Calculated properties

compound; symmetry; case; method; γ_surf [J m⁻²]
Al2DyGe2; P-3m1; (10-11) surface; DFT (r2SCAN); 0.79